{"compound": "amorphous InGaZnO4 with a low mass density of 4.75 g cm⁻³", "system": "O atom (neighbours Ga at 1.82 Å (which has 4 O), In at 2.10 Å (5 O), In at 2.13 Å (6 O)), no defects, quench #2", "method": "r²SCAN ΔSCF", "remark": "not checked against measurements; a learned potential made the glass", "core-electron binding energy shift ΔCEBE of O 1s from the O mean in the defect-free film [eV]": -0.16}